Relaxed structures from a DFT study of the gas-phase oxidative addition Mo(CH2CHCHCH2)2 + SiH2Cl2 → Mo(CH2CHCHCH2)2(SiH2Cl)Cl

They can include metastable forms and fragments. Learned potentials proposed many of the starting structures.

A free molecule (8 C, 2 Cl, 14 H, 1 Mo and 1 Si atoms, singlet), relaxed in ωB97X-D3(BJ):
26
pbc="F F F"
Mo 0.203 -0.014 0.153
C -0.286 1.88 -0.807
H -0.952 1.948 -1.667
H 0.715 2.306 -0.972
C -0.863 1.968 0.495
H -1.941 2.08 0.63
C -0.056 1.719 1.626
H -0.571 1.551 2.575
C 1.31 1.367 1.508
H 1.826 1.022 2.406
H 1.954 1.877 0.78
C 2.062 -1.237 0.279
H 2.545 -1.474 1.229
H 2.697 -0.698 -0.435
C 1.05 -2.114 -0.183
H 0.725 -2.937 0.456
C 0.22 -1.785 -1.276
H -0.643 -2.417 -1.492
C 0.415 -0.542 -1.95
H 1.442 -0.208 -2.158
H -0.316 -0.25 -2.705
Cl -0.712 -1.197 2.099
Si -2.206 -0.676 0.082
H -3.097 -0.003 1.051
H -2.484 -2.128 0.046
Cl -3.037 -0.04 -1.771

The reactants' complex (8 C, 2 Cl, 14 H, 1 Mo and 1 Si atoms, triplet), relaxed in ωB97X-D3(BJ):
26
pbc="F F F"
Mo -0.05 0.053 -0.33
C 0.769 1.867 0.75
H 1.216 1.798 1.746
H -0.009 2.634 0.651
C 1.605 1.568 -0.364
H 2.638 1.24 -0.207
C 1.058 1.453 -1.667
H 1.694 1.049 -2.462
C -0.342 1.654 -1.875
H -0.733 1.42 -2.87
H -0.837 2.505 -1.391
C 0.065 -1.606 1.198
H -0.642 -2.422 0.997
H 0.233 -1.451 2.271
C 1.263 -1.556 0.388
H 2.238 -1.321 0.826
C 1.166 -1.723 -1.017
H 2.062 -1.547 -1.622
C -0.1 -1.836 -1.639
H -0.146 -1.782 -2.731
H -0.892 -2.429 -1.169
Cl -3.965 0.77 3.059
Si -2.28 -0.017 2.181
H -2.356 -1.466 2.373
H -1.138 0.71 2.739
Cl -2.515 0.433 0.163
